At the r2SCAN+rVV10//rev-vdW-DF2 level, the surface reaction CH2CHCHCH2O_ads → CH2CHCHCH2_ads + O_ads on single-crystal Ru(0001) (remark: not checked against measurements) shows a reaction energy at infinite separation of the adsorbed species of -1.16 eV.
At the optB88-vdW//rev-vdW-DF2 level, MoO2Br2* → MoO2Br* + Br* on Mo(110) already carrying 10.7 × 10¹⁴ O adatoms/cm² (surface cell area 1.12 nm²) (remark: this method puts whole depositions too far uphill; the layer rearranges into a higher form than its reference, and a lower one may exist; it may split as it lands; the layer has a lower arrangement that the search missed) shows a reaction energy at infinite separation of the adsorbed species of -0.59 eV.